Calculated properties

compound & case & functional & remark & net charge on the reacting O atom from Bader analysis of the transition state [e] & net charge on the reacting H atom from Bader analysis of the transition state [e] & net charge on the reacting Zr atom from Bader analysis of the transition state [e] & net charge on the reacting N atom from Bader analysis of the transition state [e] \\
\hline
SiO$_2$(101) (α-cristobalite, 4.9 single silanols/nm²) & reaction O-H* + O-Zr(NMe2)3* → (O)2Zr(NMe2)2* + HNMe2 (later ligand exchange; following O-H* + Zr(NMe2)4 → O-Zr(NMe2)3* + HNMe2; the grafted Zr is bonded to one O and one OH of the surface), simulation box cross-sectional area: 1.63 nm2 & r2SCAN+rVV10 & the starting surface has a lower form; charges from the smooth valence density & -1.51 & 0.59 & 2.45 & -1.27 \\